Calculated properties

With CCSD(T)//ωB97X-D3(BJ), we obtain for the reaction NbBr5(g) + e⁻ → NbBr4⁺(g) + Br(g) + 2e⁻ (remark: not checked against measurements) a thermochemical threshold energy at 0 K of 9.57 eV.
With CCSD(T)//ωB97X-D3(BJ), we obtain for the gas-phase dissociative electron attachment e⁻ + HNsBu2 → CH3CH2CHNHCH(CH3)CH2CH3⁻ + CH3 (parent molecule: di-sec-butylamine) (remark: not checked against measurements) a thermochemical threshold energy at 0 K of 3.62 eV.